Calculated properties

Task: estimate the HSE06 ΔSCF on r2SCAN+rVV10 geometries result for a Hf atom (bonded to 3 N and 5 C, and to F of the surface) of intact adsorbed HfCp(NMe2)3 on fluorinated m-HfO2(-111) slab with 18.3 F atoms per nm² of surface (0.76 nm⁻² coverage) (remark: not checked against measurements; the surface is metastable, as it has a lower form; a bond of the surface opens; less sure for a transition metal in a compound).
Answer: core-level shift (CLS) of Hf 4f7/2 referenced to Hf with 3 N and 5 C bonded neighbors in the isolated HfCp(NMe2)3 molecule 2.17 eV